Relaxed structures from a DFT study of these cases:
- H2 adsorbed on a full inhibitor layer of ethanethiol (bound by EtSH → C2H5S* + ½ H2; 5.0 per nm²) on bare TiN(100)
- the reaction C2H5S* + H2 → EtSH + H* at a full inhibitor layer of ethanethiol (bound by EtSH → C2H5S* + ½ H2; 5.0 per nm²) on bare TiN(100)

They can include metastable forms and reference structures, such as a clean host or a free molecule. Learned potentials proposed many of the starting structures, and made any amorphous part.

A slab (C18H45N80S9Ti80), relaxed in r2SCAN+rVV10 with the first 80 atoms held:
232
Lattice="13.3585 0 0 0 13.3585 0 0 0 27.5" pbc="T T F"
N 0 0 6
N 6.679 0 6
Ti 4.676 0.668 6
Ti 11.355 0.668 6
N 2.672 1.336 6
N 9.351 1.336 6
Ti 0.668 2.004 6
Ti 7.347 2.004 6
N 5.343 2.672 6
N 12.023 2.672 6
Ti 3.34 3.34 6
Ti 10.019 3.34 6
N 1.336 4.008 6
N 8.015 4.008 6
Ti 6.011 4.676 6
Ti 12.691 4.676 6
N 4.008 5.343 6
N 10.687 5.343 6
Ti 2.004 6.011 6
Ti 8.683 6.011 6
N 0 6.679 6
N 6.679 6.679 6
Ti 4.676 7.347 6
Ti 11.355 7.347 6
N 2.672 8.015 6
N 9.351 8.015 6
Ti 0.668 8.683 6
Ti 7.347 8.683 6
N 5.343 9.351 6
N 12.023 9.351 6
Ti 3.34 10.019 6
Ti 10.019 10.019 6
N 1.336 10.687 6
N 8.015 10.687 6
Ti 6.011 11.355 6
Ti 12.691 11.355 6
N 4.008 12.023 6
N 10.687 12.023 6
Ti 2.004 12.691 6
Ti 8.683 12.691 6
Ti 0 0 8.112
Ti 6.679 0 8.112
N 4.676 0.668 8.112
N 11.355 0.668 8.112
Ti 2.672 1.336 8.112
Ti 9.351 1.336 8.112
N 0.668 2.004 8.112
N 7.347 2.004 8.112
Ti 5.343 2.672 8.112
Ti 12.023 2.672 8.112
N 3.34 3.34 8.112
N 10.019 3.34 8.112
Ti 1.336 4.008 8.112
Ti 8.015 4.008 8.112
N 6.011 4.676 8.112
N 12.691 4.676 8.112
Ti 4.008 5.343 8.112
Ti 10.687 5.343 8.112
N 2.004 6.011 8.112
N 8.683 6.011 8.112
Ti 0 6.679 8.112
Ti 6.679 6.679 8.112
N 4.676 7.347 8.112
N 11.355 7.347 8.112
Ti 2.672 8.015 8.112
Ti 9.351 8.015 8.112
N 0.668 8.683 8.112
N 7.347 8.683 8.112
Ti 5.343 9.351 8.112
Ti 12.023 9.351 8.112
N 3.34 10.019 8.112
N 10.019 10.019 8.112
Ti 1.336 10.687 8.112
Ti 8.015 10.687 8.112
N 6.011 11.355 8.112
N 12.691 11.355 8.112
Ti 4.008 12.023 8.112
Ti 10.687 12.023 8.112
N 2.004 12.691 8.112
N 8.683 12.691 8.112
N 0.002 0.006 10.229
Ti 11.323 0.64 10.212
Ti 4.681 0.683 10.226
N 2.673 1.339 10.234
Ti 7.346 1.999 10.246
Ti 0.679 2.052 10.203
N 12.022 2.674 10.244
Ti 3.356 3.338 10.224
Ti 10.029 3.355 10.238
N 1.341 4.011 10.247
Ti 6.024 4.667 10.228
Ti 12.697 4.702 10.227
N 4.011 5.34 10.245
Ti 1.99 5.993 10.227
Ti 8.676 6.008 10.239
Ti 4.678 7.334 10.236
Ti 0.668 8.703 10.236
Ti 7.354 8.677 10.222
N 5.343 9.342 10.247
Ti 3.335 10.004 10.215
Ti 10.011 10.055 10.238
Ti 12.662 11.345 10.231
Ti 6.004 11.356 10.227
Ti 2.028 12.678 10.198
Ti 8.702 12.664 10.236
N 9.348 1.332 10.264
N 5.352 2.669 10.26
N 8.023 4.001 10.251
N 10.69 5.35 10.262
N 0.004 6.697 10.275
N 6.68 6.677 10.255
Ti 11.358 7.342 10.265
N 2.667 8.005 10.255
N 9.357 8.02 10.258
N 12.013 9.353 10.269
N 1.334 10.693 10.268
N 8.002 10.684 10.253
N 4.011 12.02 10.256
N 10.687 12.022 10.274
N 6.685 13.356 10.25
Ti 13.351 0.01 12.19
Ti 2.68 1.343 12.233
Ti 12.037 2.703 12.244
Ti 4.008 5.328 12.245
Ti 6.649 0.006 12.264
N 4.669 0.659 12.348
N 11.416 0.672 12.257
N 0.668 1.99 12.285
N 3.346 3.332 12.325
N 10.019 3.309 12.344
Ti 8.027 3.999 12.265
N 6.024 4.681 12.306
N 12.717 4.69 12.304
N 2.022 5.957 12.272
N 8.68 6.015 12.33
Ti 0.026 6.699 12.323
Ti 9.349 7.994 12.263
N 0.639 8.742 12.313
N 7.351 8.689 12.286
Ti 5.33 9.33 12.253
N 3.353 9.961 12.271
N 9.961 10.034 12.283
Ti 1.401 10.709 12.333
N 5.966 11.358 12.304
N 12.72 11.418 12.301
N 1.98 12.742 12.25
N 8.672 12.662 12.284
Ti 9.393 1.3 12.365
N 7.362 1.987 12.35
N 4.655 7.333 12.36
N 11.356 7.359 12.407
Ti 2.648 8.014 12.407
Ti 12.026 9.398 12.385
Ti 3.989 12.02 12.383
Ti 5.36 2.672 12.497
Ti 1.326 3.993 12.478
Ti 10.704 5.331 12.48
Ti 6.662 6.688 12.486
Ti 7.975 10.689 12.467
Ti 10.676 12.018 12.725
H 7.393 13.265 14.507
S 9.96 0.267 14.634
H 2.877 2.017 14.586
H 7.341 4.28 14.588
H 8.563 8.424 14.603
S 11.321 10.304 14.598
S 2.942 11.686 14.601
H 5.812 12.416 14.645
H 1.25 1.286 14.744
H 11.724 1.944 14.679
S 1.763 7.736 14.656
S 1.146 3.686 14.835
S 10.735 4.849 14.804
S 6.632 7.014 14.833
S 7.675 10.887 14.829
H 7.836 2.581 14.926
S 5.438 2.832 14.864
H 3.095 5.748 14.928
H 9.012 6.708 14.912
H 3.836 9.488 14.895
H 13.263 11.666 15.008
C 1.921 2.061 15.134
H 12.786 6.055 15.129
C 6.828 12.487 15.052
C 7.148 3.384 15.206
C 8.345 7.523 15.206
C 11.419 1.12 15.336
H 12.242 0.402 15.384
H 11.389 7.107 15.362
C 2.975 6.67 15.514
H 3.933 7.195 15.52
C 3.897 10.407 15.487
H 4.946 10.708 15.523
C 11.793 6.116 15.587
H 0.125 10.024 15.586
C 12.773 10.854 15.555
C 6.767 12.904 16.511
H 6.22 0.487 16.597
C 2.208 1.816 16.604
H 2.647 0.823 16.729
C 11.112 1.688 16.709
H 10.286 2.398 16.651
C 7.34 3.778 16.659
C 8.534 7.866 16.672
H 8.363 4.135 16.805
H 9.555 8.219 16.84
H 2.321 9.824 16.845
H 6.652 4.578 16.932
H 1.6 5.761 16.909
C 2.535 6.32 16.923
C 3.357 10.165 16.885
H 11.596 12.055 16.92
H 7.774 13.035 16.911
H 2.91 2.558 16.985
H 7.847 8.656 16.976
C 12.374 11.291 16.954
H 11.987 2.223 17.088
C 11.905 5.89 17.083
H 6.254 12.144 17.104
H 1.289 1.87 17.19
H 7.168 2.924 17.317
H 12.357 4.918 17.292
H 8.359 6.985 17.293
H 10.847 0.899 17.414
H 3.296 5.697 17.402
H 3.952 9.396 17.384
H 12.533 6.664 17.532
H 2.398 7.221 17.524
H 11.984 10.449 17.526
H 3.402 11.076 17.485
H 13.241 11.697 17.483
H 10.924 5.923 17.56

A slab (C18H47N80S9Ti80), relaxed in r2SCAN+rVV10 with the first 80 atoms held:
234
Lattice="13.3585 0 0 0 13.3585 0 0 0 27.5" pbc="T T F"
N 0 0 6
N 6.679 0 6
Ti 4.676 0.668 6
Ti 11.355 0.668 6
N 2.672 1.336 6
N 9.351 1.336 6
Ti 0.668 2.004 6
Ti 7.347 2.004 6
N 5.343 2.672 6
N 12.023 2.672 6
Ti 3.34 3.34 6
Ti 10.019 3.34 6
N 1.336 4.008 6
N 8.015 4.008 6
Ti 6.011 4.676 6
Ti 12.691 4.676 6
N 4.008 5.343 6
N 10.687 5.343 6
Ti 2.004 6.011 6
Ti 8.683 6.011 6
N 0 6.679 6
N 6.679 6.679 6
Ti 4.676 7.347 6
Ti 11.355 7.347 6
N 2.672 8.015 6
N 9.351 8.015 6
Ti 0.668 8.683 6
Ti 7.347 8.683 6
N 5.343 9.351 6
N 12.023 9.351 6
Ti 3.34 10.019 6
Ti 10.019 10.019 6
N 1.336 10.687 6
N 8.015 10.687 6
Ti 6.011 11.355 6
Ti 12.691 11.355 6
N 4.008 12.023 6
N 10.687 12.023 6
Ti 2.004 12.691 6
Ti 8.683 12.691 6
Ti 0 0 8.112
Ti 6.679 0 8.112
N 4.676 0.668 8.112
N 11.355 0.668 8.112
Ti 2.672 1.336 8.112
Ti 9.351 1.336 8.112
N 0.668 2.004 8.112
N 7.347 2.004 8.112
Ti 5.343 2.672 8.112
Ti 12.023 2.672 8.112
N 3.34 3.34 8.112
N 10.019 3.34 8.112
Ti 1.336 4.008 8.112
Ti 8.015 4.008 8.112
N 6.011 4.676 8.112
N 12.691 4.676 8.112
Ti 4.008 5.343 8.112
Ti 10.687 5.343 8.112
N 2.004 6.011 8.112
N 8.683 6.011 8.112
Ti 0 6.679 8.112
Ti 6.679 6.679 8.112
N 4.676 7.347 8.112
N 11.355 7.347 8.112
Ti 2.672 8.015 8.112
Ti 9.351 8.015 8.112
N 0.668 8.683 8.112
N 7.347 8.683 8.112
Ti 5.343 9.351 8.112
Ti 12.023 9.351 8.112
N 3.34 10.019 8.112
N 10.019 10.019 8.112
Ti 1.336 10.687 8.112
Ti 8.015 10.687 8.112
N 6.011 11.355 8.112
N 12.691 11.355 8.112
Ti 4.008 12.023 8.112
Ti 10.687 12.023 8.112
N 2.004 12.691 8.112
N 8.683 12.691 8.112
N 0.002 0.007 10.229
Ti 11.324 0.638 10.21
Ti 4.681 0.685 10.226
N 2.674 1.34 10.235
Ti 7.344 1.998 10.243
Ti 0.682 2.053 10.206
N 12.023 2.671 10.242
Ti 3.357 3.34 10.227
Ti 10.028 3.351 10.235
N 1.343 4.014 10.247
N 8.021 4.001 10.249
Ti 6.019 4.672 10.232
Ti 12.695 4.695 10.22
N 4.011 5.344 10.248
Ti 1.997 5.999 10.229
Ti 8.679 6.009 10.23
Ti 4.675 7.346 10.247
Ti 0.678 8.704 10.241
Ti 7.344 8.675 10.235
N 5.342 9.344 10.227
Ti 3.338 9.997 10.222
Ti 10.008 10.054 10.24
Ti 6 11.349 10.235
Ti 12.661 11.344 10.232
Ti 2.026 12.674 10.194
Ti 8.702 12.666 10.236
N 6.684 13.353 10.25
N 9.348 1.331 10.263
N 5.352 2.671 10.259
N 10.691 5.348 10.255
N 0.002 6.696 10.261
N 6.679 6.677 10.258
Ti 11.352 7.347 10.257
N 2.668 8.005 10.256
N 9.353 8.021 10.259
N 12.016 9.354 10.269
N 1.334 10.692 10.269
N 7.999 10.683 10.257
N 4.01 12.021 10.263
N 10.686 12.021 10.274
Ti 13.35 0.011 12.191
Ti 2.681 1.345 12.235
Ti 12.039 2.702 12.241
N 1.98 12.743 12.225
Ti 6.646 0.01 12.261
N 4.666 0.659 12.342
N 11.415 0.67 12.252
N 0.668 1.994 12.298
N 3.347 3.336 12.326
N 10.021 3.308 12.349
Ti 8.028 3.99 12.259
N 6.026 4.68 12.315
N 12.713 4.686 12.289
Ti 4.011 5.339 12.254
N 2.009 5.976 12.288
N 8.696 6.006 12.301
Ti -0.001 6.692 12.279
Ti 9.353 7.994 12.272
N 7.343 8.681 12.305
Ti 5.314 9.333 12.266
N 3.346 9.978 12.274
N 9.959 10.034 12.281
Ti 1.4 10.71 12.344
N 5.967 11.364 12.313
N 12.72 11.418 12.307
N 8.672 12.665 12.285
Ti 9.392 1.297 12.365
N 7.362 1.988 12.351
N 4.67 7.33 12.361
N 11.354 7.358 12.386
N 0.648 8.724 12.36
Ti 12.034 9.397 12.382
Ti 3.982 12.023 12.387
Ti 5.359 2.675 12.506
Ti 1.328 4.001 12.482
Ti 10.697 5.321 12.468
Ti 6.686 6.672 12.501
Ti 2.635 8.009 12.457
Ti 7.979 10.7 12.461
Ti 10.68 12.013 12.729
H 5.013 9.197 14.325
H 5.698 9.542 14.37
H 7.321 13.284 14.488
S 9.978 0.273 14.636
H 11.75 1.944 14.642
H 2.868 2.045 14.6
H 9.309 6.952 14.607
H 8.489 8.571 14.59
S 11.286 10.279 14.585
S 2.749 11.85 14.584
H 7.456 4.072 14.654
H 5.798 12.353 14.703
H 1.233 1.362 14.828
S 1.188 3.766 14.839
S 10.822 4.934 14.812
H 3.304 5.681 14.773
H 12.948 6.056 14.832
S 2.14 7.785 14.783
S 5.427 2.786 14.873
S 6.937 6.756 14.852
S 7.746 10.934 14.851
H 7.795 2.348 15.016
C 8.545 7.588 15.077
H 13.229 11.599 15.117
C 6.821 12.488 15.073
C 1.93 2.134 15.172
H 4.379 7.024 15.244
H 11.625 7.181 15.188
C 11.443 1.135 15.316
C 7.163 3.203 15.269
H 12.264 0.413 15.373
C 12.017 6.183 15.405
C 3.387 6.592 15.387
H 3.504 9.815 15.608
C 12.67 10.818 15.64
H 13.349 9.968 15.752
C 3.52 10.861 15.916
H 4.559 11.181 16.017
C 8.888 7.78 16.542
C 6.802 12.942 16.523
H 6.184 0.48 16.616
C 2.254 1.941 16.641
H 10.322 2.442 16.612
H 9.842 8.307 16.629
C 11.147 1.732 16.679
C 7.33 3.596 16.725
H 2.694 0.952 16.788
C 3.167 6.221 16.841
H 8.368 3.886 16.907
C 12.329 6.021 16.88
H 11.375 12.057 16.851
H 7.814 13.165 16.863
H 12.025 2.276 17.038
H 2.969 2.691 16.977
H 6.693 4.446 16.969
H 2.195 5.745 16.976
H 8.968 6.814 17.042
H 8.123 8.376 17.039
C 12.151 11.302 16.985
H 12.759 5.037 17.075
H 1.755 10.633 17.138
H 1.351 2.019 17.249
H 3.942 5.517 17.158
H 13.054 6.78 17.187
C 2.77 11.021 17.226
H 6.388 12.16 17.162
H 10.889 0.959 17.403
H 7.077 2.763 17.384
H 11.428 6.135 17.485
H 3.219 7.105 17.479
H 2.713 12.066 17.535
H 11.714 10.479 17.552
H 12.963 11.736 17.575
H 3.277 10.459 18.015

A slab (C18H47N80S9Ti80), relaxed in r2SCAN+rVV10 with the first 80 atoms held:
234
Lattice="13.3585 0 0 0 13.3585 0 0 0 27.5" pbc="T T F"
N 0 0 6
N 6.679 0 6
Ti 4.676 0.668 6
Ti 11.355 0.668 6
N 2.672 1.336 6
N 9.351 1.336 6
Ti 0.668 2.004 6
Ti 7.347 2.004 6
N 5.343 2.672 6
N 12.023 2.672 6
Ti 3.34 3.34 6
Ti 10.019 3.34 6
N 1.336 4.008 6
N 8.015 4.008 6
Ti 6.011 4.676 6
Ti 12.691 4.676 6
N 4.008 5.343 6
N 10.687 5.343 6
Ti 2.004 6.011 6
Ti 8.683 6.011 6
N 0 6.679 6
N 6.679 6.679 6
Ti 4.676 7.347 6
Ti 11.355 7.347 6
N 2.672 8.015 6
N 9.351 8.015 6
Ti 0.668 8.683 6
Ti 7.347 8.683 6
N 5.343 9.351 6
N 12.023 9.351 6
Ti 3.34 10.019 6
Ti 10.019 10.019 6
N 1.336 10.687 6
N 8.015 10.687 6
Ti 6.011 11.355 6
Ti 12.691 11.355 6
N 4.008 12.023 6
N 10.687 12.023 6
Ti 2.004 12.691 6
Ti 8.683 12.691 6
Ti 0 0 8.112
Ti 6.679 0 8.112
N 4.676 0.668 8.112
N 11.355 0.668 8.112
Ti 2.672 1.336 8.112
Ti 9.351 1.336 8.112
N 0.668 2.004 8.112
N 7.347 2.004 8.112
Ti 5.343 2.672 8.112
Ti 12.023 2.672 8.112
N 3.34 3.34 8.112
N 10.019 3.34 8.112
Ti 1.336 4.008 8.112
Ti 8.015 4.008 8.112
N 6.011 4.676 8.112
N 12.691 4.676 8.112
Ti 4.008 5.343 8.112
Ti 10.687 5.343 8.112
N 2.004 6.011 8.112
N 8.683 6.011 8.112
Ti 0 6.679 8.112
Ti 6.679 6.679 8.112
N 4.676 7.347 8.112
N 11.355 7.347 8.112
Ti 2.672 8.015 8.112
Ti 9.351 8.015 8.112
N 0.668 8.683 8.112
N 7.347 8.683 8.112
Ti 5.343 9.351 8.112
Ti 12.023 9.351 8.112
N 3.34 10.019 8.112
N 10.019 10.019 8.112
Ti 1.336 10.687 8.112
Ti 8.015 10.687 8.112
N 6.011 11.355 8.112
N 12.691 11.355 8.112
Ti 4.008 12.023 8.112
Ti 10.687 12.023 8.112
N 2.004 12.691 8.112
N 8.683 12.691 8.112
N 0.002 0.006 10.228
Ti 11.324 0.639 10.209
Ti 4.68 0.686 10.227
N 2.674 1.34 10.235
Ti 7.344 1.999 10.242
Ti 0.683 2.05 10.205
N 12.023 2.671 10.241
Ti 3.355 3.341 10.229
Ti 10.027 3.351 10.236
N 1.343 4.014 10.248
N 8.02 4.002 10.249
Ti 6.018 4.673 10.234
Ti 12.695 4.694 10.218
Ti 1.999 6.002 10.229
Ti 8.68 6.009 10.229
Ti 4.675 7.346 10.247
Ti 0.678 8.704 10.243
Ti 7.345 8.674 10.235
N 5.343 9.344 10.228
Ti 3.336 9.995 10.224
Ti 10.009 10.053 10.239
Ti 5.999 11.35 10.235
Ti 12.662 11.343 10.231
Ti 2.028 12.673 10.195
Ti 8.702 12.666 10.235
N 6.683 13.353 10.249
N 9.348 1.331 10.262
N 5.351 2.672 10.261
N 4.011 5.344 10.251
N 10.691 5.348 10.254
N 0.001 6.695 10.256
N 6.679 6.677 10.259
Ti 11.349 7.348 10.255
N 2.668 8.005 10.257
N 9.352 8.022 10.258
N 12.016 9.353 10.269
N 1.334 10.692 10.269
N 7.999 10.683 10.256
N 4.01 12.02 10.263
N 10.687 12.02 10.273
Ti 13.352 0.01 12.19
Ti 2.68 1.346 12.236
Ti 12.038 2.7 12.24
N 1.979 12.742 12.224
Ti 6.646 0.009 12.26
N 4.666 0.66 12.343
N 11.415 0.669 12.25
N 0.668 1.992 12.295
N 7.362 1.988 12.348
N 3.345 3.338 12.33
Ti 8.029 3.99 12.26
N 6.025 4.681 12.32
N 12.711 4.685 12.286
Ti 4.009 5.339 12.26
N 2.004 5.983 12.294
N 8.697 6.006 12.299
Ti 13.352 6.693 12.27
Ti 9.353 7.995 12.271
N 7.343 8.682 12.303
Ti 5.315 9.337 12.266
N 3.346 9.979 12.275
N 9.96 10.034 12.281
Ti 1.398 10.706 12.343
N 5.967 11.364 12.315
N 12.72 11.417 12.306
N 8.672 12.666 12.284
Ti 9.393 1.297 12.364
N 10.021 3.309 12.355
N 4.674 7.331 12.353
N 11.353 7.358 12.378
N 0.649 8.719 12.372
Ti 12.034 9.397 12.381
Ti 3.981 12.024 12.389
Ti 5.359 2.675 12.505
Ti 1.324 4 12.477
Ti 10.697 5.319 12.466
Ti 6.69 6.674 12.5
Ti 2.634 8.006 12.472
Ti 7.979 10.7 12.46
Ti 10.68 12.013 12.726
H 4.992 9.187 14.328
H 5.676 9.534 14.378
H 7.325 13.283 14.488
S 9.983 0.273 14.636
H 11.759 1.941 14.63
H 2.876 2.059 14.59
H 7.461 4.078 14.644
H 9.337 6.969 14.586
H 8.509 8.586 14.568
S 11.286 10.276 14.584
S 2.744 11.865 14.585
H 3.219 5.578 14.684
H 5.808 12.347 14.713
H 1.253 1.347 14.817
S 1.168 3.75 14.833
S 10.852 4.969 14.816
H 12.995 6.064 14.775
S 2.279 7.784 14.814
S 7.76 10.935 14.849
S 5.44 2.78 14.874
S 6.968 6.766 14.851
H 7.811 2.355 15.005
H 4.464 6.812 15.064
H 11.689 7.212 15.134
C 8.573 7.605 15.058
H 13.242 11.58 15.117
C 6.832 12.485 15.077
C 1.937 2.13 15.162
C 11.45 1.136 15.31
C 7.176 3.208 15.261
C 3.455 6.467 15.291
H 12.27 0.415 15.371
C 12.073 6.214 15.361
C 12.675 10.803 15.638
H 3.583 9.88 15.655
H 13.347 9.947 15.748
C 3.52 10.926 15.951
H 4.531 11.313 16.087
C 8.929 7.805 16.519
C 6.823 12.938 16.527
H 6.198 0.471 16.627
C 2.265 1.938 16.63
H 10.329 2.451 16.599
H 9.883 8.334 16.594
C 11.156 1.744 16.669
C 7.351 3.603 16.715
H 2.734 0.962 16.771
C 3.34 6.09 16.755
C 12.411 6.077 16.834
H 8.388 3.901 16.89
H 11.4 12.058 16.852
H 7.836 13.171 16.858
H 12.033 2.292 17.021
H 2.959 2.707 16.971
H 6.71 4.449 16.963
H 12.82 5.088 17.043
H 4.048 5.288 16.979
H 2.334 5.737 16.987
H 9.013 6.841 17.023
H 8.167 8.405 17.018
C 12.163 11.289 16.984
H 13.161 6.825 17.108
H 1.738 10.572 17.118
H 1.36 1.986 17.24
C 2.714 11.046 17.232
H 6.424 12.152 17.171
H 10.9 0.975 17.399
H 7.108 2.769 17.376
H 3.571 6.945 17.394
H 11.524 6.228 17.45
H 11.709 10.471 17.546
H 2.558 12.088 17.517
H 12.98 11.705 17.578
H 3.237 10.542 18.048

A slab (C18H45N80S9Ti80), relaxed in r2SCAN+rVV10 with the first 80 atoms held:
232
Lattice="13.3585 0 0 0 13.3585 0 0 0 27.5" pbc="T T F"
N 0 0 6
N 6.679 0 6
Ti 4.676 0.668 6
Ti 11.355 0.668 6
N 2.672 1.336 6
N 9.351 1.336 6
Ti 0.668 2.004 6
Ti 7.347 2.004 6
N 5.343 2.672 6
N 12.023 2.672 6
Ti 3.34 3.34 6
Ti 10.019 3.34 6
N 1.336 4.008 6
N 8.015 4.008 6
Ti 6.011 4.676 6
Ti 12.691 4.676 6
N 4.008 5.343 6
N 10.687 5.343 6
Ti 2.004 6.011 6
Ti 8.683 6.011 6
N 0 6.679 6
N 6.679 6.679 6
Ti 4.676 7.347 6
Ti 11.355 7.347 6
N 2.672 8.015 6
N 9.351 8.015 6
Ti 0.668 8.683 6
Ti 7.347 8.683 6
N 5.343 9.351 6
N 12.023 9.351 6
Ti 3.34 10.019 6
Ti 10.019 10.019 6
N 1.336 10.687 6
N 8.015 10.687 6
Ti 6.011 11.355 6
Ti 12.691 11.355 6
N 4.008 12.023 6
N 10.687 12.023 6
Ti 2.004 12.691 6
Ti 8.683 12.691 6
Ti 0 0 8.112
Ti 6.679 0 8.112
N 4.676 0.668 8.112
N 11.355 0.668 8.112
Ti 2.672 1.336 8.112
Ti 9.351 1.336 8.112
N 0.668 2.004 8.112
N 7.347 2.004 8.112
Ti 5.343 2.672 8.112
Ti 12.023 2.672 8.112
N 3.34 3.34 8.112
N 10.019 3.34 8.112
Ti 1.336 4.008 8.112
Ti 8.015 4.008 8.112
N 6.011 4.676 8.112
N 12.691 4.676 8.112
Ti 4.008 5.343 8.112
Ti 10.687 5.343 8.112
N 2.004 6.011 8.112
N 8.683 6.011 8.112
Ti 0 6.679 8.112
Ti 6.679 6.679 8.112
N 4.676 7.347 8.112
N 11.355 7.347 8.112
Ti 2.672 8.015 8.112
Ti 9.351 8.015 8.112
N 0.668 8.683 8.112
N 7.347 8.683 8.112
Ti 5.343 9.351 8.112
Ti 12.023 9.351 8.112
N 3.34 10.019 8.112
N 10.019 10.019 8.112
Ti 1.336 10.687 8.112
Ti 8.015 10.687 8.112
N 6.011 11.355 8.112
N 12.691 11.355 8.112
Ti 4.008 12.023 8.112
Ti 10.687 12.023 8.112
N 2.004 12.691 8.112
N 8.683 12.691 8.112
N 0.005 0.005 10.227
Ti 11.324 0.639 10.207
Ti 4.679 0.685 10.226
N 2.674 1.339 10.236
Ti 0.682 2.049 10.202
Ti 7.343 1.999 10.242
N 12.022 2.672 10.242
Ti 3.356 3.34 10.229
Ti 10.028 3.354 10.236
N 1.341 4.012 10.249
N 8.02 4.002 10.249
Ti 6.02 4.672 10.231
Ti 12.694 4.697 10.225
N 4.01 5.341 10.25
Ti 1.995 5.998 10.226
Ti 8.68 6.008 10.235
Ti 4.674 7.335 10.238
Ti 0.674 8.7 10.244
Ti 7.356 8.676 10.223
N 5.343 9.343 10.245
Ti 3.333 9.999 10.214
Ti 10.012 10.055 10.241
Ti 12.663 11.343 10.23
Ti 5.999 11.361 10.228
Ti 2.032 12.676 10.201
Ti 8.7 12.666 10.232
N 6.684 13.356 10.25
N 9.347 1.333 10.26
N 5.351 2.672 10.261
N 10.69 5.35 10.259
N 0.001 6.694 10.263
N 6.679 6.678 10.257
Ti 11.352 7.347 10.265
N 2.666 8.003 10.252
N 9.356 8.021 10.259
N 12.015 9.354 10.275
N 1.334 10.692 10.267
N 8.001 10.686 10.253
N 4.01 12.02 10.256
N 10.687 12.022 10.272
Ti 13.354 0.004 12.188
N 11.416 0.669 12.246
Ti 2.68 1.344 12.237
Ti 12.037 2.693 12.24
Ti 5.326 9.334 12.246
Ti 6.646 0.007 12.265
N 4.667 0.661 12.345
N 0.665 1.99 12.284
N 7.361 1.989 12.346
N 3.345 3.336 12.329
Ti 8.026 3.998 12.262
N 6.025 4.686 12.314
N 12.71 4.684 12.301
Ti 4.008 5.334 12.259
N 2.009 5.965 12.272
N 8.687 6.011 12.315
Ti 0.002 6.699 12.29
Ti 9.353 7.997 12.271
N 7.345 8.695 12.286
N 3.353 9.965 12.264
N 9.962 10.034 12.282
Ti 1.402 10.7 12.324
N 5.964 11.359 12.305
N 12.725 11.416 12.297
N 1.981 12.738 12.261
N 8.672 12.668 12.278
Ti 9.385 1.302 12.36
N 10.02 3.311 12.353
N 4.667 7.337 12.353
N 11.353 7.363 12.393
Ti 2.639 8.007 12.439
N 0.648 8.724 12.36
Ti 12.034 9.41 12.386
Ti 3.982 12.024 12.395
Ti 5.359 2.677 12.496
Ti 1.325 3.994 12.479
Ti 10.698 5.32 12.478
Ti 6.676 6.69 12.49
Ti 7.974 10.697 12.463
Ti 10.671 12.029 12.717
H 8.552 8.613 14.541
H 7.437 13.338 14.49
S 9.982 0.337 14.637
H 2.928 2.033 14.564
H 7.404 4.226 14.594
S 11.269 10.407 14.587
S 3 11.68 14.631
H 5.849 12.496 14.598
H 1.31 1.281 14.723
H 11.49 2.24 14.65
H 3.196 5.539 14.662
H 9.221 6.931 14.652
S 2.102 7.674 14.748
S 1.182 3.68 14.839
S 10.789 4.98 14.831
H 12.945 6.041 14.847
S 6.832 6.968 14.843
S 7.708 10.963 14.829
H 7.844 2.511 14.925
S 5.455 2.835 14.865
H 3.997 9.517 14.871
H 12.342 0.711 14.994
H 0.008 11.533 15.013
C 6.858 12.563 15.025
C 1.974 2.06 15.118
H 4.336 6.86 15.064
C 8.508 7.65 15.074
C 11.439 1.293 15.204
C 7.181 3.333 15.208
H 11.655 7.204 15.199
C 3.349 6.448 15.269
C 12.018 6.197 15.419
H 5.098 10.789 15.409
C 4.066 10.443 15.453
C 12.562 11.133 15.641
H 0.255 9.303 16.126
H 12.083 11.97 16.156
C 8.838 7.886 16.535
C 6.764 12.983 16.482
H 6.209 0.563 16.554
C 2.275 1.799 16.582
H 9.827 8.345 16.617
C 13.108 10.126 16.635
H 2.738 0.814 16.686
C 11.344 1.632 16.68
C 7.387 3.717 16.661
C 3.224 6.073 16.734
H 8.422 4.036 16.809
H 10.439 2.206 16.881
H 6.731 4.543 16.937
C 12.322 6.031 16.895
H 2.657 9.737 16.929
C 3.654 10.177 16.888
H 7.762 13.12 16.902
H 12.203 2.245 16.966
H 2.962 2.551 16.97
H 3.962 5.304 16.973
H 2.231 5.676 16.951
H 8.112 8.561 16.99
H 12.714 5.032 17.096
H 8.84 6.941 17.08
H 6.243 12.221 17.064
H 1.358 1.821 17.174
H 13.074 6.764 17.2
H 11.327 0.731 17.295
H 7.183 2.868 17.317
H 4.357 9.474 17.343
H 12.306 9.713 17.25
H 0.473 10.611 17.294
H 3.408 6.941 17.369
H 11.424 6.182 17.497
H 3.658 11.096 17.477
